{"formula": "ZrTi3Ni4Ge4", "sg": "P-43m", "xc": "PBEsol", "average electron effective mass [mₑ]": 0.83}
{"formula": "InGa4N2As3", "sg": "R3m, No. 160", "case": "(11-20) surface plane, film thickness 5.6 Å", "xc": "r2SCAN", "remark": "doubtful: the cell's symmetry or starting geometry may have kept it from a lower structure", "valence band maximum below the vacuum level [eV]": 5.15}
{"formula": "Rb2AsOF5", "sg": "I4mm, No. 107", "case": "(100) surface plane, film thickness 5.9 Å", "xc": "r2SCAN+D3(BJ)", "CBM depth below vacuum [eV]": 2.06}
{"formula": "InAlBP3", "sg": "Pmn21", "case": "(110) surface, 10.5 Å film", "xc": "HISS", "calculated smallest direct gap [eV]": 1.395}
{"formula": "Au2In3Sn", "sg": "P-4m2", "case": "neutral In vacancy (site 3 of 3), 24-atom cell", "xc": "r2SCAN", "density of states within about 0.4 eV of the Fermi energy [states/eV per atom]": 0.329}
{"formula": "ordered Sr0.25Ca0.75PdAg", "sg": "Pmm2, No. 25", "xc": "PBEsol", "heat of formation [eV per atom]": -0.50}
{"formula": "Rb2Pd3S4", "sg": "Fddd, No. 70", "case": "(010) surface plane, film thickness 5.4 Å", "xc": "MACE-MPA-0 (machine-learned potential)", "surface energy [J m-2]": 0.64}
{"formula": "ordered Hf0.8Zr0.2S2", "sg": "C2/m, No. 12", "case": "isolated sheet, layer count 2", "xc": "HSE06+D3", "valence band maximum below the vacuum level [eV]": 7.00}
{"formula": "Ba2OFAt", "sg": "C2/m, No. 12", "case": "neutral Ba vacancy (V_Ba) (5-fold site), calculated in a cell of 30 atoms", "xc": "PBEsol", "total spin moment ms of the cell [μB]": 1.968, "maximum local spin moment [μB]": 0.560}
{"formula": "Ti3Ir2NiAl3", "sg": "P-62m, No. 189", "xc": "PBEsol", "density of states within about 0.4 eV of the Fermi energy [states/eV per atom]": 0.497}
{"formula": "InGaAl4Sb6", "sg": "Cm, No. 8", "xc": "HSE06", "cell volume per atom [A^3/atom]": 30.2}
{"formula": "CdHg2S2Se", "sg": "Cmc21, No. 36", "xc": "r2SCAN+SOC", "remark": "doubtful: the gap is so narrow that the bands may be inverted", "average electron effective mass [mₑ]": 0.03}
{"formula": "AlB2-type ZrB2", "sg": "P6/mmm", "case": "Br substituting for B, 1 in 16", "xc": "HSE06", "remark": "doubtful: it includes the strain energy of another functional's geometry", "ΔE_sub [eV]": 9.13}
{"formula": "In3Al2N4As", "sg": "R3m, No. 160", "case": "(11-20) surface plane, film thickness 5.3 Å", "xc": "r2SCAN", "valence band maximum below the vacuum level [eV]": 5.06}
{"formula": "BeHgS2", "sg": "R3m, No. 160", "case": "(11-20) surface plane, film thickness 9.3 Å", "xc": "LDA", "valence band maximum below the vacuum level [eV]": 5.87}
{"formula": "NbV3Mo2Si2", "sg": "Pmm2, No. 25", "xc": "PET-OMat-S (machine-learned potential)", "speed of sound (shear waves, polycrystal) [km s⁻¹]": 3.795, "ΘD (elastic) [K]": 518.6}
{"formula": "AgCu3Zn4", "sg": "P4/mmm, No. 123", "case": "Cd dopant on a Cu site (Cd_Cu) (site 3 of 3), 1 of 12 replaced", "xc": "PBEsol", "ΔE_sub [eV]": 0.78}
{"formula": "Sr3Al2SnGe", "sg": "Imm2", "xc": "SevenNet-0 (machine-learned potential)", "Voigt–Reuss–Hill shear modulus [GPa]": 13.82, "Young's modulus (Voigt–Reuss–Hill average) [GPa]": 36.30, "Hill-averaged Poisson ratio": 0.314, "polycrystalline longitudinal sound velocity [km s⁻¹]": 3.577, "speed of sound (shear waves, polycrystal) [km s⁻¹]": 1.864, "ΘD (elastic) [K]": 199.2}
{"formula": "Al4N3P", "sg": "Pm, No. 6", "case": "Si dopant on a N site (Si_N) (site 2 of 3), 1 of 12 replaced", "xc": "HSE06@PBE", "calculated maximum bandgap in the neighbourhood of the Fermi energy [eV]": 0.842, "calculated HOMO-LUMO gap [eV]": 0.842, "total spin moment ms of the cell [μB]": 1, "maximum local spin moment [μB]": 0.178}
{"formula": "Cu2CdSnTe4", "sg": "I-42m", "case": "P substituting for Te, 1 in 16", "xc": "HSE06", "remark": "doubtful: the run may have ended in a false, metastable or unconverged electronic or spin state", "calculated maximum bandgap in the neighbourhood of the Fermi energy [eV]": 0.596, "calculated HOMO-LUMO gap [eV]": 0.000}
{"formula": "UAsS", "sg": "P4/nmm, No. 129", "case": "neutral H in an interstitial position (H_i), 24-atom supercell, elemental reference states", "xc": "PBEsol", "ΔEf [eV]": 0.74}
{"formula": "211 MAX phase Ti2AlC", "case": "Cl dopant on a C site (Cl_C), 1 of 8 replaced", "xc": "SOGGA", "remark": "doubtful: it includes the strain energy of another functional's geometry", "ΔE_sub [eV]": 1.29}
{"formula": "SrMg2InSn", "sg": "I4mm", "case": "(100) surface, 11.7 Å film", "xc": "HISS", "remark": "doubtful: the k-mesh, or the interpolation on it, may be too coarse", "work function φ [eV]": 3.61}
{"formula": "CoV", "sg": "Pm-3m", "case": "Mn substituting for Co, 1 in 16", "xc": "PBEsol", "ΔE_sub [eV]": -0.50}